With r2SCAN on HSE06 geometries, we obtain for interstitial O next to interstitial O in β-Ga2O3 (C2/m) (charge +1, spin 1/2, about C1 symmetry, nucleus: O with 1 O at 1.31 Å and 1 Ga at 2.02 Å, part of the defect and with the most spin) (remark: this charge is never the stable one) a quadrupole coupling eQVzz/h of ¹⁷O of 14.5 MHz and a net spin on the atom (in its Voronoi cell) of 0.486 electrons. Calculations on a Zn atom (bonded to 4 O; 3.81 Å from the defect) at an O vacancy (charge 0; the missing O was bonded to 1 In, 1 Ga and 1 Zn; nearest metals In at 1.6 Å, Ga at 1.7 Å, Zn at 2.2 Å, Zn at 3.0 Å and Ga at 3.6 Å) in amorphous form of InGaZnO4 with r²SCAN (remark: such values missed their lab check; a learned potential made the glass) yield a quadrupole coupling C_Q of ⁶⁷Zn of 19.3 MHz and a field-gradient asymmetry η of 0.75.